{"formula": "ordered In0.2Al0.8N", "sg": "Imm2", "xc": "DFT (LDA)", "remark": "doubtful: it includes the strain energy of another functional's geometry", "ΔHf [eV per atom]": -1.4}
{"formula": "MoCrN", "sg": "P4/nmm", "case": "on the lattice of NbCrN", "xc": "DFT-HSE06", "remark": "without LO-TO splitting", "highest phonon wavenumber at q = 0 (without LO–TO splitting) [cm-1]": 547}
{"formula": "ClF", "sg": "P21/c", "case": "at 4.5 GPa", "xc": "HSE06+D3", "min. optical phonon freq. at Γ (imag. as negative) [cm-1]": 77.86}
{"formula": "wurtzite BN", "case": "-1.5% uniaxial strain along [11-20]", "xc": "non-SCC DFTB (tight binding)", "energy relative to the unstrained structure [meV per atom]": 3.172, "tension-positive uniaxial stress [GPa]": -10.92}